DFT results

Task: estimate the DFT (r2SCAN) result for F trapped at a vacancy in Rh [Fm-3m] (vacancies in equilibrium, under 1 bar each of HF and H2, if no compound forms) (remark: not checked against measurements).
Answer: base-10 logarithm of the solid solubility of fluorine at 100 °C in atoms per matrix atom -52.2, base-10 logarithm of the solid solubility of fluorine at 400 °C in atoms per matrix atom -30.0 and base-10 logarithm of the solid solubility of fluorine at 800 °C in atoms per matrix atom -19.7

Q: What does RPBE on rescaled r2SCAN geometries give for interstitial F in TiSi2 [Cmcm] (under 1 bar each of HF and H2, if no compound forms) (remark: not checked against measurements)?
A: The base-10 logarithm of the solid solubility of fluorine at 100 °C in atoms per matrix atom is -50.7, the base-10 logarithm of the solid solubility of fluorine at 400 °C in atoms per matrix atom is -30.1 and the base-10 logarithm of the solid solubility of fluorine at 800 °C in atoms per matrix atom is -20.5.